Calculated properties

Calculations on NaCaBr3Cl2 in Pnma with r2SCAN meta-GGA (remark: without LO-TO splitting) yield an ω_max(Γ) of 254 cm^-1.
With r2SCAN meta-GGA, we obtain for zirconium digermanide in Cmcm a crystallographic density D_x of 7.17 g/cm3, a cohesion energy of 5.11 eV per atom and a total density of states (TDOS) at E_F of 0.259 per eV per atom.